DFT results

| Compound | Space group | Case | Theory | Result |
|---|---|---|---|---|
| lanthanum palladium manganese germanide LaPdMnGe2 | No. 119 | (110) in-plane biaxial strain of -1% | r²SCAN | density of states within about 0.2 eV of the Fermi level 0.315 states/eV per atom; spin polarisation near the Fermi level 13.32 %; largest spin moment on one atom 3.957 μB; energy relative to the unstrained cell 2.028 meV/atom; mean in-plane stress, positive in tension -1.707 GPa |
| LaPt3Al2 | P6/mmm | - | r²SCAN | volume 18 Å³ per atom |
| tin hafnium vanadium sulfide SnHfV2S8 | No. 10 | in the SnHfNb2S8 lattice | r²SCAN+D3(BJ) | net magnetic moment 0.2 μB per atom |
| Na2HfO3 | C2/c | - | DD-RSH-CAM | calculated band gap 7.3 eV |